When TiCa3O5 (C2/m) is calculated with r2SCAN, the calculated minimum direct band gap is 3.67 eV. We ran r2SCAN+rVV10 on YMg3AsP2 (P63/mmc) and found that its calculated minimum direct band gap is 1.30 eV. We ran HSE06 on pyrochlore bismuth pyrotitanate and found that its calculated minimum direct band gap is 3.92 eV, its calculated Eg (with SOC) is 3.39 eV, its ρ_calc is 7.63 g/cm3 and its energy above the lowest-energy combination of other phases is 60 meV/atom. In the lab, it shows a band gap of 3.0 eV. We ran HSE06 on Ge2ReO6 (P-31m) and found that its calculated minimum direct band gap is 2.55 eV. We ran HSE06 on Pb8O7S (Pm) and found that its calculated minimum direct band gap is 1.82 eV. We ran HSE06 on Fe2W2O9 (Cmc21) and found that its calculated minimum direct band gap is 3.26 eV, its ρ_calc is 5.52 g/cm3 and its energy above the lowest-energy combination of other phases is 42 meV/atom. When KBC2O6 (C2) is calculated with HSE06, the calculated minimum direct band gap is 7.99 eV. When BaZrSe3 (Pnma) is calculated with r2SCAN+rVV10, the calculated minimum direct band gap is 0.60 eV. When VMnO4 (Imma) is calculated with r2SCAN+U, the calculated minimum direct band gap is 1.76 eV. When InAlN2 (Pmc21) is calculated with r2SCAN, the calculated minimum direct band gap is 1.78 eV. In experiments on Al0.5In0.5N (alloy, wurtzite, P63mc), the optical gap is 2.56 eV (film, sputtered on sapphire, degenerate n-type 10^20-10^21 cm-3, Burstein-Moss shifted). We ran HSE06 on Re2Nb2Ba3K2O13 (C2/m) and found that its calculated minimum direct band gap is 1.77 eV. When Mo2WN6 (P3m1) is calculated with HSE06, the calculated minimum direct band gap is 1.48 eV. When BaSrHfTiO6 (F-43m) is calculated with HSE06, the calculated minimum direct band gap is 4.05 eV and the calculated Eg (with SOC) is 4.02 eV. We ran r2SCAN+rVV10 on ZnGa2Te4 (I-42m) and found that its calculated minimum direct band gap is 0.95 eV. In the lab, ZnGa2Te4 (defect chalcopyrite, I-4) shows a band gap of 1.35 eV (298 K, structure uncertain). When delafossite copper aluminum oxide (R-3m) (no spin) is calculated with HSE06, the calculated minimum direct band gap is 4.00 eV and the ρ_calc is 5.11 g/cm3. In experiments on CuAlO2 (delafossite, R-3m), the density is 5.06 g/cm³. We ran HSE06 on KCuFe2Se4·H2O (P41) and found that its calculated minimum direct band gap is 1.87 eV.